DFT results

α-cristobalite SiO2(101) with 4.9 single silanols per nm², surface O atom (bonded to Si, and to Hf of the adsorbate; 0.2 Å below the adsorbate-free surface's top heavy atom) beside the adsorbed product of the step O-Hf(C5H5)(NMe2)2* + O3 → O-Hf(C5H5)(NMe2)(NMeCH2-OOOH)* (earlier: HfCp(NMe2)3 binds at O-H and loses NMe2 as HNMe2), coverage 0.61 per nm²; r2SCAN+rVV10 (remark: the product may have lower forms); O-Si bond distance: 1.60 Å; O–Hf(ads) bond length: 1.97 Å